When Pt3CoSr2Si4 [P-4m2, tetragonal] is calculated with AM05, the volume is 17 Å³/atom. When AgPt4Y [F-43m, cubic] (using the CaPt4Ag cell parameters) is calculated with HSE06, the density of states N(E) averaged over approximately EF ± 0.2 eV is 0.510 states/eV per atom. When Pb4GeS5 [I4, tetragonal] (ε_biax = -2.4% in the (001) plane, all other strains zero) is calculated with HSE06, the strong-absorption onset (α = 10 μm⁻¹) is 1.782 eV, the reflectance R at λ = 589 nm is 43.25 %, the real part of the complex refractive index at 589 nm is 4.660, the optical constant k at λ = 589 nm is 0.898, the real part of the complex refractive index at 193 nm is 1.066 and the optical constant k at λ = 193 nm is 1.979. When Ga2NiFe4 [R-3m, rhombohedral] (+0.75% equibiaxial strain in (0001)) is calculated with r2SCAN, the volume is 12 Å³/atom.